r2SCAN gives Nb2InB (R-3m) a bare conduction-electron plasma energy Ep of 2.71 eV, an energy of the lowest-lying plasmon of 18.40 eV, an absorptance averaged over the solar spectrum in the opaque limit of 46 %, a light transmittance τv of a 10 nm layer of 23 %, a hyperbolic spectral bandwidth Δ(ħω) of 0.00 eV and a mean interband ε″ (800–2500 nm) of 35.